Computed values

Th diffusion along the Σ3(111)[11̄0] symmetric tilt GB in fcc Ir by r²SCAN (remark: this method missed its lab check) → activation energy including any defect formation (along [1-10]) 2.71 eV, activation energy including any defect formation (along [11-2]) 2.71 eV, activation energy in the easiest direction minus the bulk's -0.29 eV, activation energy in the easiest direction minus the bulk's, plus the segregation energy -0.50 eV
monoclinic HfO2 (P21/c), Ca on Hf's site next to interstitial F, net spin 1 μB at charge -2 and 0 μB at charge -3, in a metastable form at charge -2 by r²SCAN (remark: one charge is never the lowest (negative U); such values missed their lab check) → effective phonon energy (charge -2, along the -2/-3 configuration coordinate) 29 meV, relaxation energy (charge -3, from the geometry of charge -2) 1.59 eV, Huang Rhys factor (charge -3, from the geometry of charge -2) 45, effective phonon energy (charge -3, along the -2/-3 configuration coordinate) 32 meV, emission width at 0 K (electron capture at charge -2) 0.62 eV